Crystal	Space group	Functional	Result
Al8ZrSc3	P3m1	r2SCAN	electrons per atom (filled shells, Sc 3d) 1.9; band centre from the Fermi level (filled shells, Sc 3d) -1.45 eV; electrons per atom (filled shells, Zr 4d) 3.2; band centre from the Fermi level (filled shells, Zr 4d) -1.64 eV; electrons per atom (filled shells, Al 3p) 2.4; band centre from the Fermi level (filled shells, Al 3p) -3.47 eV
MgN2O6	P-3m1	r²SCAN+rVV10	electrons per atom (filled shells, N 2p) 1.8; band centre from the valence band top (filled shells, N 2p) -8.42 eV; electrons per atom (filled shells, O 2p) 4.6; band centre from the valence band top (filled shells, O 2p) -3.70 eV
C7H8Cl2O4	C2	r²SCAN+rVV10	electrons per atom (filled shells, C 2p) 2.5; band centre from the valence band top (filled shells, C 2p) -4.96 eV; electrons per atom (filled shells, H 1s) 0.7; band centre from the valence band top (filled shells, H 1s) -4.71 eV; electrons per atom (filled shells, O 2p) 4.5; band centre from the valence band top (filled shells, O 2p) -3.71 eV
Ag3Cu4	C2/m	r2SCAN	electrons per atom (filled shells, Cu 3d) 9.8; band centre from the Fermi level (filled shells, Cu 3d) -2.78 eV; electrons per atom (filled shells, Ag 4d) 9.9; band centre from the Fermi level (filled shells, Ag 4d) -4.98 eV
PtNb14Ta	Cmmm	r2SCAN	electrons per atom (filled shells, Ta 5d) 4.0; band centre from the Fermi level (filled shells, Ta 5d) -1.69 eV; electrons per atom (filled shells, Nb 4d) 4.2; band centre from the Fermi level (filled shells, Nb 4d) -1.72 eV; electrons per atom (filled shells, Pt 5d) 8.7; band centre from the Fermi level (filled shells, Pt 5d) -4.23 eV
Au2CuPS4	P1	r2SCAN	electrons per atom (filled shells, Cu 3d) 9.8; band centre from the valence band top (filled shells, Cu 3d) -2.00 eV; electrons per atom (filled shells, Au 5d) 9.6; band centre from the valence band top (filled shells, Au 5d) -3.71 eV; electrons per atom (filled shells, P 3p) 2.8; electrons per atom (filled shells, S 3p) 4.5
Ti4Y2Ba6O17	P6_3/mmc	r2SCAN	electrons per atom (filled shells, O 2p) 5.1; band centre from the valence band top (filled shells, O 2p) -2.01 eV
SnZnAuZr	Pmmm	r2SCAN	electrons per atom (filled shells, Sn 5s) 1.5; band centre from the Fermi level (filled shells, Sn 5s) -8.06 eV; electrons per atom (filled shells, Sn 5p) 3.1; band centre from the Fermi level (filled shells, Sn 5p) -3.68 eV